Computed values

When bis(cyclopentadienyl)cobalt adsorbed on amorphous HfO2 with 6.7 OH per 100 Å² of surface (1.19 nm² slab cell, gas phase at 10 Pa) is calculated with transition-state theory on optB88-vdW//r²SCAN+rVV10 (remark: not checked against measurements; one patch of a glass that a learned potential made), the log10 of the equilibrium site occupancy (fraction of sites) by the intact molecule at 250 °C, neglecting reactions is -2.7.

When the reaction Ru(EtCp)2 → C14H17Ru* + H* (by C-H scission; Ru(EtCp)2 = bis(ethylcyclopentadienyl)ruthenium) at a full inhibitor layer of (dimethylamino)trimethylsilane (bound by SiMe3(NMe2) → SiC5H14N* + ½ H2; 2.0 per nm²) on clean copper (100) surface (cell footprint 1.01 nm²) is calculated with r²SCAN+rVV10, the C–H distance between the reacting atoms in the transition state is 1.82 Å, the H–Cu distance between the reacting atoms in the transition state is 1.60 Å and the C–Cu distance between the reacting atoms in the transition state is 2.12 Å.

We ran transition-state theory on rev-vdW-DF2//r²SCAN+rVV10 on the reaction MoCl5 → MoCl4* + Cl* at a full inhibitor layer of 2,2,6,6-tetramethyl-3,5-heptanedione (enol) (bound by Hthd → C11H19O2* + ½ H2; 1.7 per nm²), less one molecule per cell, on bare (100) face of TiN (1.78 nm² slab cell, gas phase at 10 Pa) (remark: not checked against measurements; its electronic state is in doubt; with estimated vibrations) and found that its Arrhenius activation energy of the reaction from the adsorbed state at 400 °C is 0.90 eV, its lg(k/s⁻¹) for the reaction starting from the adsorbed state, 400 °C is 6.5, its log10(k_−1/s⁻¹) for the reverse step at 400 °C is 6.7 and its log10 of the site-normalised forward rate (s⁻¹) at 400 °C, reverse step neglected is 4.1.

When the reaction C6H9* + H2O → BuCCH + OH* at a full inhibitor layer of 1-hexyne (bound by BuCCH → C6H9* + ½ H2; 5.4 per nm²) on clean tungsten (110) surface (1.48 nm² slab cell, gas phase at 10 Pa) is calculated with transition-state theory on rev-vdW-DF2//r²SCAN+rVV10 (remark: r2SCAN+rVV10 missed its lab check on layers' densities and losses; the loss may only thin the layer; with estimated vibrations), the log10 of the net rate per site in s⁻¹ at 150 °C, ignoring competing reactions is -27.7, the log10 of the net rate per site in s⁻¹ at 250 °C, ignoring competing reactions is -18.6, the log10 of the net rate per site in s⁻¹ at 350 °C, ignoring competing reactions is -14.0 and the log10 of the net rate per site in s⁻¹ at 450 °C, ignoring competing reactions is -11.0.

We ran transition-state theory on r²SCAN+rVV10 on the reaction [C5H14NSi]* + Ta(NtBu)(NMe2)3 → NMe2* + [C5H14NSi]Ta(NtBu)(NMe2)2* (Ta(NtBu)(NMe2)3 = (tert-butylimido)tris(dimethylamido)tantalum) at a full inhibitor layer of (dimethylamino)trimethylsilane (bound by SiMe3(NMe2) → SiC5H14N* + ½ H2; 1.9 per nm²) on clean ruthenium (0001) surface (1.57 nm² slab cell, gas phase at 10 Pa) (remark: not checked against measurements; from a constrained structure, not a true saddle; with estimated vibrations) and found that its lg(k/s⁻¹) for the reaction starting from the adsorbed state, 250 °C is -19.8.

When tricarbonyl(trimethylenemethane)ruthenium adsorbed on a full inhibitor layer of phenylphosphonic acid (bound by PhPO3H2 + OH* → PC6H6O3* + H2O; 3.4 per nm²), less one molecule per cell, on amorphous SiO2 with 4.1 OH per 100 Å² of surface (1.45 nm² slab cell, gas phase at 10 Pa) is calculated with transition-state theory on rev-vdW-DF2//r²SCAN+rVV10 (remark: not checked against measurements; one patch of a glass that a learned potential made; the slab has a lower form; with estimated vibrations), the log10 of the equilibrium site occupancy (fraction of sites) by the intact molecule at 250 °C, neglecting reactions is -7.4.

When Mo(CO)6 adsorbed on hydroxylated (0001) surface of hexagonal La2O3 with 10.0 OH groups per nm² (cell footprint 1.20 nm²) is calculated with ωB97M-V//r²SCAN+rVV10 (remark: not checked against measurements; a lower, reacted state exists; the slab has a lower form; the surface has many forms, and lower ones may exist), the E_ads of the molecule (negative = bound) is -0.54 eV.

We ran transition-state theory on r²SCAN+rVV10 on the reaction Si(OH)(OtBu)3 → Si(OH)(OtBu)2* + OtBu* (Si(OH)(OtBu)3 = tris(tert-butoxy)(hydroxy)silane) at a full inhibitor layer of butanethiol (bound by BuSH → C4H9S* + ½ H2; 5.9 per nm²) on clean molybdenum (110) surface (1.54 nm² slab cell, gas phase at 10 Pa) (remark: not checked against measurements; a structure isn't fully relaxed; a surface atom is drawn up, over an unknown barrier; from a constrained structure, not a true saddle; with estimated vibrations) and found that its log10 of the prefactor of the reaction from the adsorbed state in s⁻¹ at 250 °C is 11.8 and its lg(k/s⁻¹) for the reaction starting from the adsorbed state, 250 °C is -88.5.